First-principles data

rev-vdW-DF2 predicts that the Langmuir–Hinshelwood step F* + SiH<sub>4</sub>* → SiH<sub>3</sub>* + HF* over silicon-terminated C49-TiSi<sub>2</sub>(021) (a < c < b cell) (remark: not checked against measurements) has a reaction energy relative to isolated adsorbed species, without coadsorbate interactions of 0.35 eV. HSE06-D3(BJ)//r2SCAN+rVV10 with a ωB97M-V cluster correction gives the etch step (*N)2(*NH)SiF + PF5(g) → (*N)2SiF2···*NH(PF4) (PF5 adding across the Si-N back bond (to *NH)) on β-Si<sub>3</sub>N<sub>4</sub>(0001) surface with 6.0 NH<sub>2</sub> groups and 6.0 NH groups per nm² (cell area 1.50 nm²) (remark: not checked against measurements; other bonds change too) an energy of reaction (infinitely separated reactants to product) of 3.83 eV. optB88-vdW//rev-vdW-DF2 predicts that the reaction Ru(cyclo[C(C(CH3)2)CHCHC(CH3)CHCH])(chd)* → Ru(chd)* + cyclo[C(C(CH3)2)CHCHC(CH3)CHCH]* on Ru(10-11) (chd: 1,3-cyclohexadiene) (remark: this method puts whole depositions too far uphill) has a reaction energy relative to isolated adsorbed species, without coadsorbate interactions of -1.08 eV. r2SCAN+rVV10//rev-vdW-DF2 gives CCHCHCCHO* dissociation into CCHCHC* and HCO* on Ir(111) (remark: not checked against measurements) a reaction energy relative to isolated adsorbed species, without coadsorbate interactions of -0.44 eV. rev-vdW-DF2//r2SCAN+rVV10 gives the reaction CF3C2H4SH → C3H4F3S* + H* (by C-H scission) on bare Cu(111) (0.88 nm² cell) (remark: not checked against measurements) an energy of the adsorbed products relative to the separated reactants, with surface annealing of 0.00 eV. rev-vdW-DF2 gives SiH<sub>2</sub>Cl(a) → SiH<sub>2</sub>(a) + Cl(a) on the Mo(321) facet (remark: not checked against measurements) a reaction energy relative to isolated adsorbed species, without coadsorbate interactions of -1.09 eV. r2SCAN+rVV10 predicts that the reaction Al-O + NH3 → Al-NH2 + H-O of one molecule with one Al-O bond in Al<sub>2</sub>O<sub>3</sub> with an amorphous structure (attack on the Al of an AlO5 unit at one 1.88 Å bond chosen for a low saddle point, leaving O shared by 3 Al at 94° and 131° to that bond) (remark: this method missed its lab check on reaction energies; a learned potential made the glass; other bonds change too; the search is unsure in glasses with a metal; the attacked bond doesn't fully break) has a reaction energy relative to the gas-phase molecule and the pristine glass (negative = exothermic) of 0.12 eV. optB88-vdW//rev-vdW-DF2 gives dissociation of adsorbed AlH(CH<sub>3</sub>)F into AlH(CH<sub>3</sub>)* and F* on Al-terminated RuAl(100) (remark: this method puts whole depositions too far uphill) a reaction energy relative to isolated adsorbed species, without coadsorbate interactions of 0.77 eV. rev-vdW-DF2 predicts that H loss from H<sub>2</sub>O* to give OH* and H* on the Si-terminated (112) facet of tetragonal-phase MoSi<sub>2</sub> already carrying 12.1 O adatoms per nm² (supercell area of 1.24 nm²) (remark: not checked against measurements; the surface itself rearranges; the layer rearranges into a higher form than its reference, and a lower one may exist; the layer has a lower arrangement that the search missed; may include a further rebuilding of the surface) has a reaction energy relative to isolated adsorbed species, without coadsorbate interactions of -0.82 eV. rev-vdW-DF2//r2SCAN+rVV10 predicts that the reaction Mo(CO)6 → Mo(CO)5* + CO* at a full inhibitor layer of hexanethiol (bound by HexSH → C6H13S* + ½ H2; 6.1 per nm²), less one molecule per cell, on W(110) (clean surface) (surface cell area 1.48 nm²) (remark: not checked against measurements; the reference layer relaxed to a lower form) has a reaction energy before product desorption, relative to the separated reactants of -0.71 eV. rev-vdW-DF2 gives CNH(ads) → NH(ads) + C(ads) on mixed-terminated (N/Ti) TiN(100) (remark: not checked against measurements) a reaction energy relative to isolated adsorbed species, without coadsorbate interactions of 1.05 eV. rev-vdW-DF2 predicts that the dissociation step *Hf(NH<sub>2</sub>)I<sub>2</sub> → *HfI<sub>2</sub> + *NH<sub>2</sub> on the (100) facet of HfN terminated by both Hf and N (remark: this method puts whole depositions too far uphill; the program warned about an electronic state) has a reaction energy relative to isolated adsorbed species, without coadsorbate interactions of 0.65 eV. r2SCAN+rVV10//rev-vdW-DF2 gives the elementary step CH<sub>3</sub>C(C)NC* → CH<sub>2</sub>C(C)NC* + H* at the Co/Si-terminated (100) surface of CoSi (remark: not checked against measurements; the slab's lower magnetic state isn't used) a reaction energy relative to isolated adsorbed species, without coadsorbate interactions of 0.18 eV. r2SCAN+rVV10 gives the reaction O-H* + O-GaMe2* → (O)2GaMe* + CH4 (later ligand exchange; following O-H* + GaMe3 → O-GaMe2* + CH4; the grafted Ga is bonded to one O and one OH of the surface) on amorphous SiO<sub>2</sub> surface bearing 4.1 OH groups per nm² (1.45 nm² supercell) (remark: not checked against measurements; one patch of a glass that a learned potential made) a ΔE<sub>rxn</sub> (separated products) of -0.08 eV, a reaction energy to the separated products at the best site found of -0.15 eV, an energy change of reaction up to the adsorbed products of -0.22 eV and an energy cost of desorbing the gaseous product from the surface of 0.14 eV. RPBE//rev-vdW-DF2 gives the reaction Ni(Cp)* → Ni(cyclo[CCHCHCHCH])* + H* on Al/Ni-terminated NiAl(110) precovered with 3.2 I per nm² (0.94 nm² cell) (remark: this method puts whole depositions too far uphill) a reaction energy relative to isolated adsorbed species, without coadsorbate interactions of 1.50 eV. r2SCAN+rVV10 gives the reaction RuCpEt(CO)2 → Ru(C5H5)Et(CO)* + CO (RuCpEt(CO)2 = dicarbonyl(cyclopentadienyl)(ethyl)ruthenium) on a-TiO<sub>2</sub> with an OH site density of 4.1 sites/nm² (surface cell area 1.46 nm²) (remark: not checked against measurements; one patch of a glass that a learned potential made) a reaction energy before product desorption, relative to the separated reactants of 0.86 eV, a ΔE<sub>rxn</sub> (separated reactants → separated products) of 1.16 eV and a reaction energy for desorption of the gaseous product of 0.30 eV. r2SCAN+rVV10//rev-vdW-DF2 gives the reaction CHNH2* → CNH2* + H* on Al/Rh-terminated RhAl(110) (remark: not checked against measurements) a reaction energy relative to isolated adsorbed species, without coadsorbate interactions of -0.28 eV. optB88-vdW//r2SCAN+rVV10 predicts that the reaction O-H* + Ru(EtCp)2 → O-Ru(EtCp)* + EtCpH (Ru(EtCp)2 = bis(ethylcyclopentadienyl)ruthenium) at a full inhibitor layer of acetylacetone (enol) (bound by Hacac + OH* → C5H7O2* + H2O; 3.3 per nm²), less one molecule per cell, on a-HfO<sub>2</sub> with an OH site density of 6.7 sites/nm² (surface cell area 1.19 nm²) (remark: not checked against measurements; one patch of a glass that a learned potential made; the separated products may be too high) has a ΔE<sub>rxn</sub> (separated reactants → separated products) of 1.02 eV. r2SCAN on r2SCAN+rVV10 geometries predicts that the reaction Sr-O + H2O → Sr-OH + H-O of one molecule with one Sr-O bond in amorphous SrTiO3 (at one 2.41 Å bond picked for a low product, with the attacked Sr bonded to 7 O, and the leaving O to 1 Ti and 3 Sr at angles of 98°, 112° and 116° to the bond) (remark: the same calculation in r2SCAN+rVV10 missed its lab check on reaction energies; a learned potential made the glass; other bonds change too; the search is unsure in glasses with a metal; the attacked bond doesn't fully break) has a reaction energy relative to the gas-phase molecule and the pristine glass (negative = exothermic) of -0.95 eV. rev-vdW-DF2//r2SCAN+rVV10 predicts that the reaction [C2H5O]* + MoO2Cl2 → Cl* + [C2H5O]MoO2Cl at a full inhibitor layer of ethanol (bound by EtOH + OH* → C2H5O* + H2O; 4.7 per nm²), less one molecule per cell, on a-Ta<sub>2</sub>O<sub>5</sub> with an OH site density of 4.7 sites/nm² (surface cell area 1.27 nm²) (remark: not checked against measurements; one patch of a glass that a learned potential made; the slab has a lower form) has a ΔE<sub>rxn</sub> (separated reactants → separated products) of 0.11 eV. RPBE//rev-vdW-DF2 predicts that SiH<sub>3</sub>CH<sub>2</sub>CHCH<sub>2</sub>_ad → SiH<sub>2</sub>CH<sub>2</sub>CHCH<sub>2</sub>_ad + H_ad on IrSi (011) (Si-terminated, axes b < a < c) (remark: not checked against measurements; a pose with a barely broken bond is lower) has a reaction energy relative to isolated adsorbed species, without coadsorbate interactions of -1.20 eV. optB88-vdW//rev-vdW-DF2 gives SiH<sub>3</sub>CH<sub>3</sub>* dissociation to SiH<sub>2</sub>CH<sub>3</sub>* + H* over the Ru/Si-terminated CsCl-type RuSi(110) slab (remark: not checked against measurements) a reaction energy relative to isolated adsorbed species, without coadsorbate interactions of -0.01 eV. RPBE//r2SCAN+rVV10 predicts that the reaction Al (adatom) + Si (top layer) → Al (top layer) + Si (adatom) (an adatom's exchange into the top layer) on clean Si(001)-2×1 at an in-plane strain of −1.5% (2.29 nm² supercell) (remark: not checked against measurements) has an E<sub>rxn</sub> of 0.43 eV and a reaction energy to the product, at the best site found of 0.17 eV. RPBE//rev-vdW-DF2 predicts that the conversion of adsorbed Al(C<sub>2</sub>H<sub>5</sub>)<sub>2</sub> and adsorbed TiCl<sub>4</sub> into adsorbed Al(C<sub>2</sub>H<sub>5</sub>)<sub>2</sub>Cl and adsorbed TiCl<sub>3</sub> on Al-terminated Al<sub>3</sub>Ti(110) (remark: this method puts whole depositions too far uphill) has a reaction energy relative to isolated adsorbed species, without coadsorbate interactions of 0.32 eV. r2SCAN+rVV10//rev-vdW-DF2 predicts that the reaction CCO* → CO* + C* on Rh(211) (remark: not checked against measurements; the slab's lower magnetic state isn't used) has a reaction energy relative to isolated adsorbed species, without coadsorbate interactions of -1.08 eV. rev-vdW-DF2//r2SCAN+rVV10 gives the reaction C2H5* → H* + C2H4(g) (β-hydride elimination; the group's β H atom goes to a surface As atom that is bonded to its site) at two bonded surface atoms (Ga-C2H5 and bare As) on otherwise adsorbate-free GaAs(110) surface (1.35 nm² supercell) (remark: not checked against measurements) a ΔE<sub>rxn</sub> (separated products) of 1.36 eV, an energy change of reaction up to the adsorbed products of 1.10 eV and an energy cost of desorbing the gaseous product from the surface of 0.25 eV. rev-vdW-DF2 predicts that the reaction NH2NH* → NH2* + NH* on Mo/N-terminated β-Mo2N(001) (remark: not checked against measurements) has a reaction energy relative to isolated adsorbed species, without coadsorbate interactions of -1.83 eV. r2SCAN+rVV10//rev-vdW-DF2 predicts that the SiF<sub>3</sub>I* → SiF<sub>3</sub>* + I* step on the Si-terminated RhSi(011) slab (MnP prototype, axes b < a < c) (remark: not checked against measurements) has a reaction energy relative to isolated adsorbed species, without coadsorbate interactions of -1.46 eV. optB88-vdW//r2SCAN+rVV10 gives the reaction Si-H* + MoOCl4 → Si-MoOCl3* + HCl on 4H-SiC(0001):H (one Si–H bond per topmost Si) (surface cell area 0.98 nm²) (remark: not checked against measurements; on the hexagonally stacked one of this polytype's two terraces; the product isn't quite the equation's) a ΔE<sub>rxn</sub> (separated reactants → separated products) of 1.69 eV. RPBE//rev-vdW-DF2 predicts that the elementary step NH<sub>2</sub>* → NH* + H* at the Ni/Si-terminated (111) surface of NiSi (remark: not checked against measurements) has a reaction energy relative to isolated adsorbed species, without coadsorbate interactions of -0.06 eV. r2SCAN+rVV10//rev-vdW-DF2 predicts that the reaction cyclo[C(CC)CCHCHCH]* → cyclo[CCCHCHCH]* + C2* on Al/Ir-terminated IrAl(110) (remark: not checked against measurements) has a reaction energy relative to isolated adsorbed species, without coadsorbate interactions of 0.23 eV. RPBE//rev-vdW-DF2 gives dissociation of adsorbed SiHF<sub>3</sub> into SiHF<sub>2</sub>* and F* on Si-terminated NiSi<sub>2</sub>(111) (remark: not checked against measurements) a reaction energy relative to isolated adsorbed species, without coadsorbate interactions of -0.31 eV.